| formula | space group | case | theory | volume [Å3/atom] |
|---|---|---|---|---|
| RhCo3 | Imm2 | - | PET-OMat-S (machine-learned potential) | 11.8 |
| Al5N3As2 | C2 | - | MACE-MPA-0+D3(BJ) (machine-learned potential) | 14.3 |
| ZrNiSi2 | Pmn21 | - | SevenNet-0 (machine-learned potential) | 14.4 |
| HgBe7S6Se2 | P3m1 | - | PBEsol | 16.1 |
| RbNaRhF6 | P312 | - | vdW-DF2 | 18.8 |
| Zn5Ir6Al | Immm | uniaxial strain ε = +1% along [100] | PBEsol | 13.4 |
| SnGeSeTe | Pmmm | at 2 GPa | r2SCAN | 26.4 |
| Na2LiMnH6 | P-3m1 | - | LDA | 10.5 |